HSEsol predicts that a film with its surfaces parallel to the (100) planes of Ni<sub>4</sub>Co<sub>4</sub>Mn (thickness: approx. 11 Å, indexing: ordered cell, substitution: Pt for outermost Ni) has a work function Φ of 4.63 eV.
SCAN+rVV10 predicts that CaAgAuSiS4 (space group C2) (remark: doubtful: it includes the strain energy of another functional's geometry) has a formation energy referenced to the I222 phases of CaAu<sub>2</sub>SiS<sub>4</sub> and CaAg<sub>2</sub>SiS<sub>4</sub> of 8.127 meV/atom.
GGA-PBEsol predicts that a neutral Cr-on-Au antisite in CrPd4Au4 (space group I4/mmm) (27-atom cell) (remark: not the ground state) has an average outward displacement of the defect's nearest neighbors of -0.030 Å and a max. displacement of host atoms of 0.077 Å.
GGA-PBEsol predicts that arsenic at the sulfur position (2-fold site) in NaBS<sub>2</sub> (space group R-3c) (1/24 substitution) has a substitutional energy of 2.73 eV.
EV93 gives a neutral Mn vacancy (site 1 of 2) in ZnMn2SnO6 (space group R3) (40-atom cell) a total spin moment per cell of 25 μB and a maximum local spin moment of 4.067 μB.
AM05 predicts that RuTiSr<sub>2</sub>O<sub>6</sub> (space group Fm-3m) has a cell volume per atom of 11.9 Å³ per atom.
r²SCAN gives LaIr2Ga2 (space group I4/mmm) a mean density of states in a window of roughly ±0.4 eV centred on E<sub>F</sub> of 0.431 states/eV per atom.
GGA-PBEsol predicts that the neutral iron vacancy (site 1 of 5) in CoFe<sub>7</sub> (space group Pmmm) (32 atoms/cell) (remark: doubtful) has a total spin moment per cell of 68.64 μB.
GGA-PBEsol predicts that the (110) half-Heusler PtErSb surface (4.6 Å thick film) has a work function Φ of 3.41 eV.
AM05 gives the (001) surface of Zr2ZnC (space group Cmcm) (9.1 Å film) (remark: doubtful: it includes the strain energy of another functional's geometry) a γ<sub>surf</sub> of 1.90 J/m2.
GGA-PBEsol predicts that GaInFe<sub>6</sub>B (space group P-6) has a magnetic moment per atom of 1.48 μB per atom.
GGA-PBEsol gives platinum at the zinc position in ZnTe (1/16 substitution) (remark: doubtful: the moment doesn't fit the electron count, so bands are partly filled on this k-mesh) a total spin moment per cell of 0.889 μB and a maximum local spin moment of 0.273 μB.
HISS gives the (100) surface of MoPt4 (space group I4/m) (9.3 Å film) (remark: doubtful: it includes the strain energy of another functional's geometry) a γ<sub>surf</sub> of 2.81 J/m2.
r²SCAN gives cadmium at the sodium position in Na<sub>2</sub>CsAs (space group Pmmn) (1/16 substitution) a substitutional energy of 0.67 eV.
GGA-PBEsol gives a (001) film of CuSn2 (about 12 Å thick) a mean density of states in a window of roughly ±0.2 eV centred on E<sub>F</sub> of 0.477 states/eV per atom.
r2SCAN+D3(BJ)-ATM gives the (10-10) Al<sub>6</sub>Zn<sub>2</sub>Rh surface (space group P-62m) (12.3 Å thick film) a γ<sub>surf</sub> of 1.12 J/m2.
SevenNet-l3i5 (machine-learned potential) gives Nb<sub>2</sub>Na<sub>2</sub>Se<sub>3</sub>Te (space group Cm) a cell volume per atom of 22.2 Å³ per atom.
GGA-PBEsol gives a neutral indium antisite on the magnesium site in SnIn<sub>4</sub>Mg<sub>4</sub> (space group I4/mmm) (27 atoms per supercell, pure elements as reference) a formation energy E<sub>f</sub> of 0.23 eV.
DFT-LDA gives HgBi2 (space group P-3m1) a mean density of states in a window of roughly ±0.2 eV centred on E<sub>F</sub> of 0.307 states/eV per atom.
r²SCAN gives Sc substituting for Ca (10-fold site) in Ca5Pt2 (space group P-1) (1 in 20) a substitutional energy of 0.20 eV.
GGA-PBEsol gives the (10-11) surface of Cu3Ge (space group P63/mmc) (12.2 Å film) a work function Φ of 4.58 eV. As measured, Cu3Ge (ε1, orthorhombic, Pmmn) has a work function of 4.47 eV (film, epitaxial on c-plane sapphire, average, calibrated against HOPG, KPFM).
r²SCAN gives the (10-10) surface of Y2Pd6Sb3 (space group P-62m) (6.6 Å film) a work function Φ of 4.17 eV.
BEEF-vdW gives rhenium at the gold position in purple gold (Al<sub>2</sub>Au) (1/16 substitution) (remark: doubtful) a mean density of states in a window of roughly ±0.4 eV centred on E<sub>F</sub> of 0.379 states/eV per atom.
SevenNet-l3i5 (machine-learned potential) predicts that the (110) Pd<sub>2</sub>Ti<sub>3</sub>Hf surface (space group P4mm) (8.8 Å thick film) has a γ<sub>surf</sub> of 1.26 J/m2.
r2SCAN+D3(BJ)-ATM gives the neutral germanium vacancy in ScGeNbO<sub>6</sub> (space group P4<sub>2</sub>nm) (36 atoms per supercell, pure elements as reference) a formation energy E<sub>f</sub> of 11.48 eV.
WC predicts that Ca<sub>3</sub>N<sub>2</sub> (space group P-3m1) has a computed minimum direct energy gap of 1.991 eV. In the lab, Ca3N2 (α, anti-bixbyite, Ia-3) shows a band gap of 1.55 eV.
HSE gives antimony at the tungsten position in scheelite WCaO<sub>4</sub> (12.5% Sb doping) a computed largest E<sub>g</sub> near the Fermi energy of 5.170 eV, a computed electronic gap between occupied and empty levels of 0.000 eV, a total spin moment per cell of 1 μB and a maximum local spin moment of 0.115 μB.
GGA-PBEsol predicts that the (100) PtLaGe<sub>3</sub> surface (space group I4mm) (4.5 Å thick film) has a mean density of states in a window of roughly ±0.2 eV centred on E<sub>F</sub> of 0.490 states/eV per atom.
GGA-PBEsol gives a neutral titanium antisite on the aluminum site in AlTi<sub>2</sub> (space group P6<sub>3</sub>/mmc) (Al-rich environment, 36 atoms per supercell) a formation energy E<sub>f</sub> of 1.77 eV.
GGA-PBEsol gives chlorine at the oxygen position (2-fold site) in VMgO<sub>3</sub> (space group Cmcm) (1/18 substitution) a total spin moment per cell of 7 μB and a maximum local spin moment of 1.577 μB.
r²SCAN predicts that a neutral In interstitial in In2NP (space group Pmm2) (24-atom cell, from the pure elements) has a formation energy E<sub>f</sub> of 3.61 eV.
r2SCAN+rVV10 gives Ni4AgPdSn8 (space group C2/m) a formation enthalpy of -0.22 eV atom⁻¹.